Simulation summary

1. N impurity in the Σ19 (116)[1-10] symmetric tilt boundary of bcc tungsten, interstitial solute, N/A = 1.62 nm⁻²: PBEsol+SOC + Landauer transport (remark: the same calculation in r2SCAN missed its lab check on pure metals' clean boundaries; may not be converged) specific resistance added to the clean boundary's -0.12 fΩ m², specific resistance 1.30 fΩ m², mean electron reflection probability 51.4 %, Landauer conductance per area 0.3954 ×10¹⁵ S/m²
2. Ni substituting for Ru at the Σ5 (210)[001] symmetric tilt grain boundary in CsCl-type RuAl, 0.84 solute atoms per nm²: PBEsol + Landauer transport (remark: the same calculation in r2SCAN missed its lab check on pure metals' clean boundaries; the solute hardly binds there; the solute's site lies off the boundary plane; may not be converged) specific resistance added to the clean boundary's 0.12 fΩ m², specific resistance 1.82 fΩ m², mean electron reflection probability 70.9 %, Landauer conductance per area 0.3895 ×10¹⁵ S/m²
3. Ni solutes at the symmetric Σ11 (332)[1-10] tilt boundary in fcc Cu, sitting substitutionally on Cu positions, solute excess counted as 3.34 solute atoms per nm²: r²SCAN + Landauer transport (remark: this method missed its lab check on pure metals' clean boundaries; the solute hardly binds there; the solute's site lies off the boundary plane; may not be converged) specific resistance added to the clean boundary's 0.037 fΩ m², specific resistance 0.220 fΩ m², mean electron reflection probability 19.8 %, Landauer conductance per area 0.9006 ×10¹⁵ S/m²
4. P substituting for Cu at the Σ5 (310)[001] symmetric tilt grain boundary in θ-CuAl2, with 1.1 solute atoms per square nanometre: PBEsol + Landauer transport (remark: the same calculation in r2SCAN missed its lab check on pure metals' clean boundaries; may include another fault beside the boundary; may not be converged) specific resistance added to the clean boundary's 0.14 fΩ m², specific resistance 0.587 fΩ m², mean electron reflection probability 36.0 %, Landauer conductance per area 0.6126 ×10¹⁵ S/m²
5. C at the Σ9 symmetric tilt GB in fcc Rh with boundary plane (114) and tilt axis [1-10], interstitial solute, N/A = 0.82 nm⁻²: r²SCAN + Landauer transport (remark: this method missed its lab check on pure metals' clean boundaries; may not be converged) specific resistance added to the clean boundary's 0.023 fΩ m², specific resistance 0.433 fΩ m², mean electron reflection probability 50.7 %, Landauer conductance per area 1.171 ×10¹⁵ S/m²
6. (011)-twinned MnP-type NiSi with Ni replaced by Mo at the twin boundary, with 3.01 solute atoms per square nanometre: r²SCAN + Landauer transport (remark: this method missed its lab check on pure metals' clean boundaries; may not be converged) specific resistance added to the clean boundary's 0.52 fΩ m², specific resistance 2.36 fΩ m², mean electron reflection probability 57.1 %, Landauer conductance per area 0.2420 ×10¹⁵ S/m²
7. Co occupying Ti sites at the (131) twin plane in C54 TiSi2, solute coverage 2.74 nm⁻², axes a < b < c: r²SCAN + Landauer transport (remark: this method missed its lab check on pure metals' clean boundaries; may not be converged) specific resistance added to the clean boundary's 0.19 fΩ m², specific resistance 2.13 fΩ m², mean electron reflection probability 57.0 %, Landauer conductance per area 0.2679 ×10¹⁵ S/m²
8. W-doped Σ3 (111)[1-10] coherent twin grain boundary of fcc Ir, sitting substitutionally on Ir positions, solute excess counted as 1.3 solute atoms per nm²: PBEsol+SOC + Landauer transport (remark: the same calculation in r2SCAN missed its lab check on pure metals' clean boundaries; may not be converged) specific resistance added to the clean boundary's 0.069 fΩ m², specific resistance 0.207 fΩ m², mean electron reflection probability 27.3 %, Landauer conductance per area 1.319 ×10¹⁵ S/m²
9. Ru-on-Al substitutional defect at a CsCl-type NiAl Σ5 (210)[001] symmetric tilt CSL boundary, with 2.73 solute atoms per square nanometre: PBEsol + Landauer transport (remark: the same calculation in r2SCAN missed its lab check on pure metals' clean boundaries; may not be converged) specific resistance added to the clean boundary's 0.162 fΩ m², specific resistance 0.945 fΩ m², mean electron reflection probability 49.2 %, Landauer conductance per area 0.5201 ×10¹⁵ S/m²
10. Mg impurity in the Σ19 (116)[1-10] symmetric tilt boundary of bcc molybdenum, sitting substitutionally on Mo positions, solute excess counted as 3.27 solute atoms per nm²: r²SCAN + Landauer transport (remark: this method missed its lab check on pure metals' clean boundaries; may not be converged) specific resistance added to the clean boundary's 0.019 fΩ m², specific resistance 0.870 fΩ m², mean electron reflection probability 51.8 %, Landauer conductance per area 0.5961 ×10¹⁵ S/m²
11. Ag at the (20-21)[1-210] symmetric tilt grain boundary in hcp Ru, substituting for Ru, 4.18 solute atoms per nm²: PBEsol + Landauer transport (remark: the same calculation in r2SCAN missed its lab check on pure metals' clean boundaries; may not be converged) specific resistance added to the clean boundary's 0.236 fΩ m², specific resistance 0.708 fΩ m², mean electron reflection probability 51.4 %, Landauer conductance per area 0.7265 ×10¹⁵ S/m²